We ran r²SCAN on F interstitial diffusion within the plane of the Σ3 (111)[1-10] symmetric tilt GB in CsCl-type RuAl (remark: not checked against measurements) and found that its segregation energy from the same defect in bulk RuAl (negative if bound) is -2.39 eV.